Calculations on K2Se2P2TeS (P1) with DFT-PBEsol (remark: doubtful) yield an electron effective mass of 0.96 mₑ.
Calculations on Cd5MgSTe5 (P3m1) with DFT-r2SCAN yield an electron effective mass of 0.15 mₑ.